compound	space group	case	theory	remark	result
TiPdAu (110)	I4mm	slab thickness = 9.4 Å	r2SCAN	-	mean density of states in a window of roughly ±0.2 eV centred on EF 0.652 states/eV per atom
Fe5Co3Pt2 (110)	P4/mmm	slab thickness = 7.7 Å	HSE06	-	mean density of states in a window of roughly ±0.2 eV centred on EF 0.167 states/eV per atom; highest spin moment of any atom 3.556 Bohr magnetons
Co2ZnSn4	R-3m	-	rev-vdW-DF2	-	mean density of states in a window of roughly ±0.2 eV centred on EF 0.507 states/eV per atom
Mg3Rh2NiIn3	P-62m	(10-10) surface, 13.1 Å film	r2SCAN	doubtful	mean density of states in a window of roughly ±0.2 eV centred on EF 0.463 states/eV per atom
PdNi7	R-3m	-	optPBE-vdW	-	mean density of states in a window of roughly ±0.2 eV centred on EF 1.645 states/eV per atom; spin polarization near EF -78.17 %; highest spin moment of any atom 0.661 Bohr magnetons
Ta2ReS5Se	Cm	sheet, 2 layers	r2SCAN+rVV10	-	mean density of states in a window of roughly ±0.2 eV centred on EF 0.382 states/eV per atom
MoPt6Ni5	-	(001)-oriented slab, ~11 Å slab cut parallel to {110} of the tetragonal parent structure, with Pd occupying the outermost Ni sites	optPBE-vdW	-	mean density of states in a window of roughly ±0.2 eV centred on EF 1.144 states/eV per atom; spin polarization near EF -26.76 %; highest spin moment of any atom 0.469 Bohr magnetons
Y2CuGa	Fm-3m	(110) surface, 7.4 Å film	LDA	-	mean density of states in a window of roughly ±0.2 eV centred on EF 0.773 states/eV per atom
Ti4WGe3	I4/mcm	(101) surface, 11.3 Å film	r2SCAN	-	mean density of states in a window of roughly ±0.2 eV centred on EF 0.800 states/eV per atom
SrMgIn3 (100)	I-4m2	slab thickness = 9.3 Å	HISS	doubtful	mean density of states in a window of roughly ±0.2 eV centred on EF 0.357 states/eV per atom
Zr4GaSnC2 (11-20)	P-6m2	slab thickness = 5.0 Å	PBEsol	doubtful	mean density of states in a window of roughly ±0.2 eV centred on EF 0.715 states/eV per atom
MgPtIn	I4mm	-	r2SCAN+SOC	-	mean density of states in a window of roughly ±0.2 eV centred on EF 0.285 states/eV per atom; avg. Fermi velocity vF 8.682 10⁵ m/s